Computed values

compound & symmetry & system & method & remark & result \\
\hline
RhBiS & P2$_{1}$3, cubic & - & MACE-MPA-0+D3(BJ) (machine-learned potential) & - & ΔE$_{f}$ -0.5 eV/atom \\
Sr2Ca2La4In7Sn & Cm & close pair & GAM & doubtful: it includes the strain energy of another functional's geometry & binding energy E$_{b}$ of the defect pair (negative for attraction) 0.035 eV \\